Formula & Space group & Case & Method & Remark & Isotropic ¹¹B hyperfine coupling a [MHz] & Axial ¹¹B hyperfine coupling b (A∥ = a + 2b) [MHz] \\
\hline
h-boron nitride & P6$_{3}$/mmc & boron on the nitrogen site (B$_\text{N}$), at the measured lattice, charge +1, spin 1/2, about C1 symmetry, nucleus: B with 3 N at 1.44 to 1.46 Å, 3.83 Å from the atom with the most spin & r2SCAN on HSE06 geometries & the state is in doubt; in a test radical the isotropic part was over 25% off the all-electron value & 12.0 & 2.06 \\